Computed values

Q: What does r²SCAN give for Al4 Co1 Ir1 Ni2 (space group R-3m)?
A: The 3p orbital population per Al atom (occupied states) is 2.3 and the centre of gravity of the occupied Al 3p states with respect to the Fermi energy is -4.89 eV.

Task: estimate the r2SCAN+rVV10 result for Ba2 Se4 Zr1 (space group I4/mmm).
Answer: effective hole mass parallel to the ab plane 1.4 m_e and effective hole mass along the crystallographic c axis 0.45 m_e

Task: estimate the r2SCAN+rVV10 result for Bi1 Na2 Se4 Sm1 (space group P2/m).
Answer: 5d orbital population per Sm atom (occupied states) 1.8, 6s orbital population per Bi atom (occupied states) 2.0, occupied Bi 6s band centre relative to the VBM -9.88 eV, 6p orbital population per Bi atom (occupied states) 2.2, 4p orbital population per Se atom (occupied states) 4.8 and occupied Se 4p band centre relative to the VBM -1.73 eV

Q: What does r²SCAN give for Ag4 La2 Zn5 (space group Fmmm)?
A: The width of the photon-energy range with hyperbolic dispersion is 0.00 eV and the average interband contribution to Im(ε) in the 800–2500 nm range is 40.

Task: estimate the r²SCAN result for CoPdPt2 (space group R-3m).
Answer: μ_Co 2.22 Bohr magnetons, μ_Pd 0.31 Bohr magnetons and μ_Pt 0.33 Bohr magnetons

Q: What does r2SCAN+rVV10 give for Ag2 Ge1 Hg1 Te4 (space group I-42m)?
A: The B_0 is 46 GPa.

Q: What does r²SCAN give for Na1 Pd6 Si4 (space group P-6m2)?
A: The bare Drude plasma energy is 3.64 eV, the minimum principal-axis bare plasma energy ħω_p,min is 3.28 eV, the ħω of the lowest plasmon is 17.50 eV, the localized surface plasmon resonance quality factor −ε_1/ε_2 at 633 nm is 0.11, the solar absorptance of an opaque sample is 41 % and the daylight transmittance of a 10 nm film is 29 %.

Q: What does r²SCAN give for Ac1 F4 Fr1 (space group P4/mmm)?
A: The average electron effective mass is 0.48 m_e.

Q: What does r2SCAN+rVV10 give for BaAuSnTe3 (space group P21/m)?
A: The 5p orbital population per Sn atom (occupied states) is 2.0, the 5s orbital population per Te atom (occupied states) is 1.8, the centre of gravity of the occupied Te 5s states with respect to the Fermi energy is -11.00 eV, the 5p orbital population per Te atom (occupied states) is 4.7 and the centre of gravity of the occupied Te 5p states with respect to the Fermi energy is -2.32 eV.

Q: What does r2SCAN+U give for In2 Mn1 O6 Pa1 (space group R3)?
A: The 6d orbital population per Pa atom (occupied states) is 1.5, the centre of gravity of the occupied Pa 6d states with respect to the Fermi energy is -6.53 eV, the 5f orbital population per Pa atom (occupied states) is 1.7, the centre of gravity of the occupied Pa 5f states with respect to the Fermi energy is -2.79 eV, the 2p orbital population per O atom (occupied states) is 4.9 and the centre of gravity of the occupied O 2p states with respect to the Fermi energy is -5.42 eV.

Q: What does r²SCAN give for Al1 Mn2 Ti3 (space group P4/mmm) (remark: metallic, and in good metals electrons carry most of the heat)?
A: The bulk/shear modulus ratio is 2.03, the v_l is 6.93 km/s, the transverse wave speed c_T is 3.78 km/s, the v_m is 4.22 km/s, the Debye characteristic temperature is 520 K and the κ_ph,min is 1.4 W/(m·K).

Q: What does r²SCAN give for Nb1 Sn2 Ti5 (space group P-4m2)?
A: The V_zz(Nb) is 9.04 ×10²¹ V/m², the (V_xx − V_yy)/V_zz at the Nb site is 0.00, the modulus of the niobium nuclear quadrupole coupling e²Qq/h is 69.9 MHz, the highest Nb NQR frequency is 11.7 MHz, the V_zz(Sn) is -1.78 ×10²¹ V/m² and the (V_xx − V_yy)/V_zz at the Sn site is 0.57.

Task: estimate the r²SCAN result for Ag2 Ga8 Pd3 (space group P2/m).
Answer: ε_2^inter(0.5 eV) 99, ε_2^inter(0.75 eV) 75, ε_2^inter(1 eV) 50, ε_2^inter(1.25 eV) 35, ε_2^inter(1.5 eV) 28 and ε_2^inter(2 eV) 23

Q: What does r²SCAN give for NbFeNiIr (space group Pmmm)?
A: The Fe–Ir nearest-neighbor distance is 2.66 Å and the Nb–Ni nearest-neighbor distance is 2.66 Å.

Q: What does r²SCAN give for Ga1 O9 P3 (space group Cc)?
A: The elastic constant C11 is 148 GPa, the elastic constant C12 is 47.9 GPa, the elastic constant C13 is 23.8 GPa, the elastic constant C22 is 158 GPa, the elastic constant C23 is 42.1 GPa and the elastic constant C33 is 113 GPa.

Q: What does r²SCAN give for Au1 Ga4 Pd3 Y2 (space group P-4m2)?
A: The 4s orbital population per Ga atom (occupied states) is 1.2, the centre of gravity of the occupied Ga 4s states with respect to the Fermi energy is -6.80 eV, the 4p orbital population per Ga atom (occupied states) is 2.3 and the centre of gravity of the occupied Ga 4p states with respect to the Fermi energy is -3.01 eV.

Q: What does r²SCAN give for Li1 Nb1 S4 Tl2 (space group Fddd)?
A: The r2SCAN E_g w/o SOC is 2.39 eV.

Q: What does r2SCAN+rVV10 give for Ag1 P2 Se6 V1 (space group P1)?
A: The bulk/shear modulus ratio is 1.90, the v_l is 3.27 km/s, the transverse wave speed c_T is 1.82 km/s, the v_m is 2.03 km/s, the Debye characteristic temperature is 211 K and the κ_ph,min is 0.47 W/(m·K).

Task: estimate the r²SCAN result for Cu3 La1 Sc1 (space group Cmcm).
Answer: ε_2^inter(3 eV) 9.6 and ε_2^inter(5 eV) 5.0

Q: What does HSE06 give for Ca1 Ni1 O8 Sc4 (space group R3m)?
A: The calculated electronic band gap is 5.32 eV.

Task: estimate the r2SCAN+U result for Mn1 O4 Sn1 (space group I-4m2).
Answer: 2p orbital population per O atom (occupied states) 5.0 and centre of gravity of the occupied O 2p states with respect to the Fermi energy -2.78 eV

Q: What does r2SCAN+rVV10 give for Se1 Sn1 Te1 (space group C2/m)?
A: The elastic constant C44 is 26.7 GPa, the elastic constant C55 is 19.7 GPa, the elastic constant C66 is 13.2 GPa, the elastic constant C15 is -8.5 GPa, the elastic constant C25 is -5.1 GPa and the elastic constant C35 is -20.4 GPa.

Task: estimate the r2SCAN+rVV10 result for FrHBr2 (space group C2/c).
Answer: ΔE_f -1.11 eV per atom

Q: What does r2SCAN+U give for KNiAl2(PO4)3·2H2O (space group C2/c)?
A: The elastic constant C44 is 38.3 GPa, the elastic constant C55 is 50.9 GPa, the elastic constant C66 is 43.5 GPa, the elastic constant C15 is -26.6 GPa, the elastic constant C25 is 11.8 GPa and the elastic constant C35 is -4.8 GPa.

Q: What does r²SCAN give for Al5 Fe2 Zr1 (space group Cmme)?
A: The net magnetization is 0.00 μ_B/atom.

Q: What does r²SCAN give for Ca2 Ga1 In2 (space group C2/m)?
A: The L* is 81, the a* (CIELAB colour) is -1, the b* is 0.00 and the chroma (C*_ab) is 1.

Q: What does r²SCAN give for In1 Pd4 Y1 (space group F-43m)?
A: The L* is 82, the a* (CIELAB colour) is -7, the b* is 10 and the chroma (C*_ab) is 12.

Q: What does r²SCAN give for Ca3 Ga3 Pd1 Si2 (space group P-62m)?
A: The modulus of the palladium nuclear quadrupole coupling e²Qq/h is 8.16 MHz, the highest Pd NQR frequency is 2.45 MHz, the V_zz(Ga) is -5.88 ×10²¹ V/m², the (V_xx − V_yy)/V_zz at the Ga site is 0.07, the modulus of the gallium nuclear quadrupole coupling e²Qq/h is 24.3 MHz and the highest Ga NQR frequency is 12.2 MHz.

Task: estimate the r²SCAN result for CaRh2 (space group P63/mmc).
Answer: L* 81, a* (CIELAB colour) 1, b* 0.00 and chroma (C*_ab) 1

Q: What does HSE06 give for C6H21Cl3N2 (space group P21)?
A: The calculated electronic band gap is 7.00 eV.

Task: estimate the r2SCAN+U result for CuSeO3 (space group P-1).
Answer: ΔE_f -0.88 eV per atom
Experimentally, CuSeO3 (phase not stated) has a formation enthalpy of -386.9 kJ/mol (single crystal, 298.15 K, solution calorimetry).

Q: What does r²SCAN give for Dy3 O3 Sb1 (space group C2/m)?
A: The shear elastic modulus is 49.7 GPa, the modulus of elasticity is 130 GPa, the Poisson's ratio is 0.30, the D_calc is 8.47 g cm⁻³, the bulk modulus −V(∂P/∂V) is 109 GPa and the A_U is 0.12.